Calculated properties

DFT (r2SCAN) run on the hcp Ru(0001) / 4 atomic planes of rock-salt TaN(001) / hcp Ru(0001) junction, listed from the bottom up, matched at 15:10:15 surface cells, strained by up to 1.8%, each crystal's close-packed rows turned from the last one's by 4° then 4° (remark: an idealized interface) finished: bottom Ru net Bader charge per unit interface area = -3.8 e/nm², net charge per unit area of the TaN from Bader analysis = 7.6 e/nm², net Bader charge per unit area of the upper Ru = -3.8 e/nm²
DFT (r2SCAN) run on the hcp Ru(0001) / 7 atomic planes of Ta-terminated rock-salt TaN(111) / fcc Cu(111) junction, listed from the bottom up, matched at 12:9:13 surface cells, strained by up to 1.4%, each crystal's close-packed rows turned from the last one's by 30° then 14° (remark: an idealized interface; a lower structure may exist) finished: bottom Ru net Bader charge per unit interface area = -5.7 e/nm², net charge per unit area of the TaN from Bader analysis = 10.2 e/nm², net Bader charge per unit area of the upper Cu = -4.5 e/nm²
DFT (r2SCAN) run on hcp-Ru(0001)/fcc-Al(111) heterointerface, layers bottom-up, max. strain 2.2%, close-packed directions parallel (remark: an idealized interface) finished: bottom Ru net Bader charge per unit interface area = -16.7 e/nm², net Bader charge per unit area of the upper Al = 16.7 e/nm²
DFT (r2SCAN) run on hcp-Ru(0001)/fcc-Ir(111) heterointerface, the lowest in energy of 3 small samples, listed from the bottom up, strained by up to 0.3%, close-packed rows parallel, with about 50% of the atoms exchanged at random between the two interfacial planes (remark: the mixing is imposed, and needn't be stable) finished: bottom Ru net Bader charge per unit interface area = 4.4 e/nm², net Bader charge per unit area of the upper Ir = -4.4 e/nm²
DFT (r2SCAN) run on hcp ruthenium(0001) / FeB-structured TiSi(010), written bottom/top, 15:3 surface unit cells matched, mismatch strain up to 1.6%, each crystal twisted by 8° from the previous one (close-packed rows) (remark: an idealized interface) finished: bottom Ru net Bader charge per unit interface area = -4.9 e/nm², Bader-partitioned net charge per unit area of the upper TiSi = 4.9 e/nm²
DFT (r2SCAN) run on hcp Ru(0001) / 4 atomic planes of Mo2N (fcc metal with ordered N in half of its octahedral holes)(001) / hcp Ru(0001) junction, bottom-up layer order, 17:6:17 surface meshes in the common cell, largest strain 2.3%, in-plane misorientation of close-packed rows 4° between layers 1 and 2 and 4° between layers 2 and 3 (remark: an idealized interface) finished: bottom Ru net Bader charge per unit interface area = -1.6 e/nm², net charge per unit area of the Mo2N from Bader analysis = 3.2 e/nm², net Bader charge per unit area of the upper Ru = -1.6 e/nm²
DFT (r2SCAN) run on hcp ruthenium(0001) / ThSi2-structured LaSi2(100), written bottom/top, 30:3 surface unit cells matched, mismatch strain up to 1.5%, each crystal twisted by 26° from the previous one (close-packed rows) (remark: an idealized interface) finished: bottom Ru net Bader charge per unit interface area = -4.1 e/nm², Bader-partitioned net charge per unit area of the upper LaSi2 = 4.1 e/nm²
DFT (r2SCAN) run on hcp Ru(0001) / D023 Al3Zr(114) junction, written bottom/top, 28:3 surface unit cells matched, mismatch strain up to 1.1%, each crystal twisted by 13° from the previous one (close-packed rows) (remark: an idealized interface) finished: bottom Ru net Bader charge per unit interface area = -8.9 e/nm², Bader-partitioned net charge per unit area of the upper Al3Zr = 8.9 e/nm²
DFT (r2SCAN) run on hcp Ru(0001) / melt-quenched Ta2N (thickness ≈ 10 Å) / hcp Ru(0001) trilayer, most stable of 3 small samples, stacking sequence given bottom to top, close-packed rows aligned (remark: a learned potential made the glass; the film is partly ordered) finished: bottom Ru net Bader charge per unit interface area = -4.7 e/nm², net charge per unit area of the Ta2N from Bader analysis = 8.9 e/nm², net Bader charge per unit area of the upper Ru = -4.2 e/nm²
DFT (r2SCAN) run on hcp Ru(0001) / Os2Al3-type Os2Al3(110) junction, written bottom/top, 15:3 surface unit cells matched, mismatch strain up to 1.3%, each crystal twisted by 26° from the previous one (close-packed rows) (remark: an idealized interface) finished: bottom Ru net Bader charge per unit interface area = -3.3 e/nm², Bader-partitioned net charge per unit area of the upper Os2Al3 = 3.3 e/nm²
DFT (r2SCAN) run on hcp Ru(0001) / C49 HfSi2(001) junction, written bottom/top, 17:4 surface unit cells matched, mismatch strain up to 1.8%, each crystal twisted by 11° from the previous one (close-packed rows) (remark: an idealized interface) finished: bottom Ru net Bader charge per unit interface area = -4.1 e/nm², Bader-partitioned net charge per unit area of the upper HfSi2 = 4.1 e/nm²